formula; space group; method; result
SrRu6AlAs3; P-6m2; DFT (PBE); formation energy per atom -0.28 eV per atom
silver gallium oxide; Pna21; DFT (PBE); formation energy per atom -1.14 eV per atom
SrZn2As2; P-3m1; DFT (PBE); net spin moment 0.00 μB per atom
TlC3F; R-3m; r²SCAN+rVV10; net spin moment 0.00 μB per atom